Calculated properties

[PET-OMat-S (machine-learned potential)] La12PdAuIn4 [No. 189], -1.5% biaxial strain in the (0001) plane: total energy per atom referenced to zero strain = 0.746 meV per atom, average in-plane stress (tensile positive) = -0.265 GPa
[WC] Fe4PtAl5 [No. 123]: density of states within about 0.2 eV of the Fermi energy = 0.846 states/eV per atom, spin polarisation in the vicinity of the Fermi level = -55.61 %, maximum local spin moment = 0.754 Bohr magnetons